DFT results

NH$_2$ adsorbed on Mo(110) with an Cl precoverage of 8.9 nm⁻², 1.12 nm² surface supercell
functional: rev-vdW-DF2
shortest interfacial N–Mo bond, adsorbate N to surface Mo: 2.11 Å
d(N–H) in the adsorbate: 1.03 Å